First-principles data

| Formula | Case | Theory | Remark | Energy relative to the bulk rutile (P42/mnm) phase without strain [meV per cation] | Energy of the equally strained crystal that it was cut from relative to the bulk rutile (P42/mnm) phase without strain [meV per cation] |
|---|---|---|---|---|---|
| freestanding (110)-oriented rutile TiO$_2$ (P42/mnm) film 4 cation layers thick | at +2% biaxial strain, bare | r2SCAN+rVV10 | not checked against measurements; these methods wrongly put other TiO2 phases below rutile | 310.2 | 48.1 |